Calculations on Ca4ZrTi3Si4O20 (P-1) with DFT-HSE06 yield a calculated VBM–CBM gap of 4.85 eV.

With DFT-r2SCAN, we obtain for ScMnCoP2 (I-4m2) a calculated VBM–CBM gap of 0.00 eV.

With DFT-HSE06, we obtain for SrRu2P2 (I4/mmm) a calculated VBM–CBM gap of 0.00 eV.

Calculations on CrPaRuO6 (P-31c) with DFT-HSE06 yield a calculated VBM–CBM gap of 1.62 eV.

With DFT-HSE06, we obtain for PbCdOCl2 (P21/c) a calculated VBM–CBM gap of 4.37 eV.

With DFT-r2SCAN, we obtain for Sc2Cr4Si3C3 (C2/c) a calculated VBM–CBM gap of 0.00 eV.

With DFT-HSE06, we obtain for Ag2CuRhCl6 (P1) a calculated VBM–CBM gap of 2.22 eV.

Calculations on CsRb2Cu3As2 (R-3m) with DFT-HSE06 yield a calculated VBM–CBM gap of 2.00 eV.

With DFT-HSE06, we obtain for Lu3SCl7 (P3m1) a calculated VBM–CBM gap of 4.95 eV.

With DFT-HSE06, we obtain for PdGaSb (F-43m) a calculated VBM–CBM gap of 0.00 eV.

Calculations on Lu2FeTiO6 (P-1) with DFT-HSE06 yield a calculated VBM–CBM gap of 2.58 eV.

Calculations on Pd4Au3 (Immm) with DFT-r2SCAN yield a calculated VBM–CBM gap of 0.00 eV.